First-principles data

We ran PBEsol on WAsBr (space group P-6m2) and found that its density of states within about 0.2 eV of the Fermi level is 0.749 states/eV per atom.
When V3Sb2Se3 (space group P-62m) (+2.4% uniaxial strain along [0001]) is calculated with AM05, the density of states within about 0.2 eV of the Fermi level is 0.856 states/eV per atom, the spin polarisation near the Fermi level is 52.54 % and the largest spin moment on one atom is 1.053 μB.
We ran PBE on Al3CuCo2 (space group C2/m) and found that its density of states within about 0.2 eV of the Fermi level is 0.616 states/eV per atom, its spin polarisation near the Fermi level is -29.17 % and its largest spin moment on one atom is 0.578 μB.
We ran PBEsol on FePd (space group Pm-3m) (at 1.5 GPa) (remark: not the ground state) and found that its density of states within about 0.2 eV of the Fermi level is 1.422 states/eV per atom, its mean Fermi velocity is 2.783 10⁵ m/s, its spin polarisation near the Fermi level is -85.91 % and its largest spin moment on one atom is 3.040 μB. Experimentally, FePd (CuAuI type, P4/mmm) at ambient pressure has an ordered moment of 2.85 μB (for Fe).
When Sn2CuAg5 (space group Pmm2) (under uniaxial strain of -0.5% in the [010] direction) is calculated with r²SCAN+D3(BJ), the density of states within about 0.2 eV of the Fermi level is 0.262 states/eV per atom.
When Mn3NiN (manganese nickel nitride) (space group Pm-3m) is calculated with LDA, the density of states within about 0.2 eV of the Fermi level is 1.332 states/eV per atom, the largest spin moment on one atom is 0.000 μB and the spin polarisation near the Fermi level is -9.93 %.
We ran PBEsol on hcp Tm (space group P63/mmc) and found that its density of states within about 0.2 eV of the Fermi level is 8.711 states/eV per atom, its mean Fermi velocity is 0.444 10⁵ m/s, its spin polarisation near the Fermi level is -88.59 % and its largest spin moment on one atom is 1.200 μB. In experiments on it, the ordered moment is 7 μB (hexagonal, for Tm, neutron diffraction).
When WC-type molybdenum phosphide ((0001)-plane biaxial strain: +3.6%) is calculated with PBE, the density of states within about 0.2 eV of the Fermi level is 0.529 states/eV per atom, the mean Fermi velocity is 4.914 10⁵ m/s, the energy relative to the unstrained cell is 40.24 meV/atom and the mean in-plane stress, positive in tension is 11.63 GPa.
We ran PBE on WHfN2 (space group P-6m2) and found that its density of states within about 0.2 eV of the Fermi level is 0.157 states/eV per atom, its mean Fermi velocity is 2.627 10⁵ m/s, its shear modulus (Hill average) is 192.3 GPa, its Young's modulus (Hill average) is 473.7 GPa, its elastic constant C11 is 560.5 GPa and its elastic constant C12 is 175.6 GPa.
When TiNbN2 (space group P4/mmm) ((100)-plane biaxial strain: +2%) is calculated with PBEsol, the density of states within about 0.2 eV of the Fermi level is 0.458 states/eV per atom, the mean Fermi velocity is 7.793 10⁵ m/s, the energy relative to the unstrained cell is 13.74 meV/atom and the mean in-plane stress, positive in tension is 11.59 GPa.
We ran r²SCAN on anti-NiAs-type niobium nitride and found that its density of states within about 0.2 eV of the Fermi level is 0.175 states/eV per atom and its mean Fermi velocity is 4.578 10⁵ m/s.
When ZrTiSi2 (space group Pmmn) is calculated with LDA, the density of states within about 0.2 eV of the Fermi level is 0.393 states/eV per atom.